| crystal | symmetry | functional | compression modulus [GPa] | experimental value |
|---|---|---|---|---|
| CoPtNi | No. 107 | EAM (force field) | 193 | - |
| Mg₃Cd₂ZnSe₆ | No. 8 | PET-OMat-S (machine-learned potential) | 46 | - |
| scandium orthoaluminate (ScAlO₃) | No. 161 | PBE | 178 | ScAlO3 (GdFeO3-type perovskite, Pnma): bulk modulus = 218 GPa (isothermal, from high-pressure compression) |
| aluminium nitride (AlN) | No. 187 | rev-vdW-DF2 | 104 | AlN (hexagonal, P63mc): bulk modulus = 207.9 GPa |
| Pb2ZrTiO6 | Amm2 | MACE-MPA-0 (machine-learned potential) | 65 | PbZr0.5Ti0.5O3 (alloy): bulk modulus = 76 GPa (ceramic, sample possibly porous) |
| Ge₃Sn₂SiN₈ | No. 6 | MACE-MPA-0 (machine-learned potential) | 160 | - |
| Ag4WO4 | I4/mmm | PET-OMat-S (machine-learned potential) | 95 | - |
| In₂SiGeO₇ | No. 74 | PBE | 206 | - |